DFT results

compound, space group, case, theory, result, experiment
4H-ZnS, P63mc, -0.8% biaxial strain in the (0001) plane, HSE06@PBE, computed Eg (direct) 3.206 eV, "unstrained ZnS (4H, P63mc): band gap 3.85 eV"
OsGa3, P42/mnm, -, MACE-MPA-0 (machine-learned potential), mean atomic volume 18 A^3/atom, -